First-principles data

| Crystal | Space group | Case | Functional | Result | experiment |
|---|---|---|---|---|---|
| LaMnGa₂ | P4/mmm | - | DFT (LDA) | calculated bandgap 0.00 eV | - |
| BN | - | two-dimensional crystal | PBE0@PBE | valence band maximum below the vacuum level 7.00 eV | - |
| GaAl₃As₄ | Amm2 | -3% uniaxial strain along [100] | HSE06@PBE | calculated minimum direct band gap 1.795 eV | unstrained Ga0.25Al0.75As (alloy, F-43m): smallest direct gap 2.42 eV (300 K, Schottky barrier photoresponse) |
| MgZnAsI | P3m1 | - | PBE+D3 | electron band mass 0.16 m_0 | - |